Calculated properties

Within WC, rhombohedral TlIH6 [R-3m, no. 166] is found to have a volume of 11.4 A^3/atom.
Within MACE-MPA-0 (machine-learned potential), L10 AlTi (+0.75% [110] uniaxial strain) is found to have a lowest ω_opt(Γ) (< 0 if imaginary) of 225.2 cm⁻¹.
Within GGA-PBEsol, a 2D sheet of ReOsO6 (+3.2% in-plane biaxial strain) (remark: doubtful: two programs disagree under PBEsol) is found to have a strain energy Es of 36.07 meV per atom.
tetragonal FeCuBa2O3S [P4/nmm, no. 129] (-3.6% biaxial (100) strain at constant perpendicular cell length) was studied in r²SCAN, where its calculated electronic band gap equals 0.00 eV.